DFT results

Task: estimate the HSE06 result for interstitial Ti in monoclinic HfO2 (space group P21/c) (charge +1, spin 1/2, about Ci symmetry, nucleus: Hf with 7 O at 2.03 to 2.24 Å, 3.3 Å from the atom with the most spin, mean of 2 alike) (remark: hardly checked against measurements for such a metal; the isotropic part lacks core polarization).
Answer: principal ¹⁷⁷Hf hyperfine value (smallest in size) 2.21 MHz, principal ¹⁷⁷Hf hyperfine value (middle in size) 2.37 MHz and principal ¹⁷⁷Hf hyperfine value (largest in size) 2.79 MHz